Simulation summary

Na3Tl2Br5 in C2/m, neutral Br vacancy (4-fold site), 30-atom cell / HSE06 hybrid DFT / theoretical widest gap near the Fermi level: 2.915 eV / theoretical gap between filled and empty levels: 0.688 eV / net spin moment of the cell: 1 μB / largest spin moment on one atom: 0.138 μB
Ba5Sr5Mg2 in C2/m / TM / density of states within about 0.4 eV of the Fermi level: 1.465 states/eV per atom
Y2Pt3Al in P6_3/mmc, Ge substituting for Al (Ge_Al), 16.7% Ge doping / r2SCAN meta-GGA / lattice constant a: 5.545 Å / lattice constant c: 8.318 Å / mean distance from the doped site to its 6 nearest neighbours: 2.695 Å / change in volume per atom: 0.037 %
Ca3Pd9B2Ge in P-3, Cd substituting for Ca (Cd_Ca) (12-fold site), 1 out of 9 / r2SCAN meta-GGA / lattice constant a: 5.795 Å / lattice constant c: 8.726 Å / mean distance from the doped site to its 12 nearest neighbours: 2.882 Å / change in volume per atom: -0.561 %
B11 TiAu in P4/nmm, Co substituting for Ti (Co_Ti), 1 out of 16 / r2SCAN meta-GGA / substitution energy: 1.58 eV
GdCuOSe in P4/nmm / SevenNet-0 (machine-learned potential) / volume: 17.0 Å³/atom
CuBiSF2 in Cmcm, (110) face, slab thickness = 3.7 Å / HSE06 hybrid DFT / theoretical smallest direct gap: 3.609 eV
TaPd2 in Immm, vanadium substituting for Pd, 1 out of 18 / GGA-PBEsol / substitution energy: 1.69 eV
Zr4CuN2 in P2_1/m, neutral Zr vacancy (V_Zr) (3-fold site), 28-atom cell, chemical potentials of the pure elements / HSE06 hybrid DFT (remark: doubtful: it includes the strain energy of another functional's geometry) / formation energy: 3.96 eV
MgLa2Co2 in Immm, (010) surface, 8.6 Å film / HSE06 hybrid DFT / theoretical band gap: 0.00 eV
NbS3-I in P-1, Mo substituting for Nb (site 1 of 2), 1 in 8 / r²SCAN+D3(BJ) / substitution energy: 2.04 eV
Cd3Zn2S2Te3 in Imm2, (100) face, slab thickness = 6.4 Å / r²SCAN+rVV10 / ionization potential: 5.24 eV
ScCoC2 in P4/nmm / MACE-MPA-0 (machine-learned potential) / volume: 10.2 Å³/atom
KZn4P3 in R-3m, Cu substituting for Zn (Cu_Zn) (4-fold site), 1 out of 16 / HSE06 hybrid DFT / theoretical widest gap near the Fermi level: 1.123 eV / theoretical gap between filled and empty levels: 0.000 eV
In4Ga4As3Sb5 in Pmm2, S substituting for As (S_As) (site 3 of 3), 1 out of 6 / DFT-LDA (remark: doubtful: it includes the strain energy of another functional's geometry) / substitution energy: -0.25 eV
ScAu2Zn2Ga in P-3m1, (11-20) face, slab thickness = 6.7 Å / HSE06 hybrid DFT / density of states within about 0.2 eV of the Fermi level: 0.319 states/eV per atom
HfZrZn4 in F-43m / rev-vdW-DF2 / density of states within about 0.4 eV of the Fermi level: 0.949 states/eV per atom
Ag2Al in C2/c, (100) surface, 10.6 Å film / GGA-PBEsol / work function: 4.29 eV
Ba4Mg5La in P4/mmm, (110) face, slab thickness = 5.9 Å / GGA-PBEsol / surface energy: 0.51 J/m2
K2Pd3Te4 in Fmmm, (001) surface, 6.7 Å film / optB88-vdW / electron affinity: 3.21 eV
In5P2As3 in I-4m2 / PET-OMat-S+D3(BJ) (machine-learned potential) / shear modulus (Hill average): 27.29 GPa / Young's modulus (Hill average): 70.67 GPa / elastic constant C11: 100.9 GPa / elastic constant C12: 26.07 GPa / elastic constant C13: 45.71 GPa / elastic constant C33: 79.92 GPa
HfV3In2C2 in P3m1, (11-20) face, slab thickness = 4.6 Å / HISS (remark: doubtful) / work function: 3.83 eV
Mo4AlS8 in F-43m, W substituting for Mo, 1 in 8 / DFT-LDA / density of states within about 0.4 eV of the Fermi level: 0.522 states/eV per atom / net spin moment of the cell: 0.001 μB / largest spin moment on one atom: 0.001 μB
Hf6C5O in C2/m / SevenNet-0 (machine-learned potential) / formation energy: -1.32 eV/atom